First-principles data

At the optB88-vdW//rev-vdW-DF2 level, SiH3CH3* splitting into CH3* and SiH3* on the (111) facet of C54-TiSi2, Si-terminated, with 3.7 N(CH3)2 per nm² preadsorbed (surface cell area 1.36 nm²) (remark: not checked against measurements) shows a surface reaction energy ΔE, each adsorbate in its own cell of 0.48 eV. At the DFT (PBEsol) level, diffusion of Sn along the Cu(111)–α-Al2O3(0001) coincidence boundary, Al2O3 being Al-terminated (13:4 surface unit cells, twist angle 13.9°, in-plane strain in Al2O3 of -4.2% and -4.2%) (remark: the same calculation in r2SCAN missed its lab check; an idealized interface; metastable, as the host can rebuild around the defect; the cell's two interfaces act on each other across the thin layer) shows an E_segr vs the solute in its ground-state site in bulk Cu (<0 = bound) of -1.00 eV.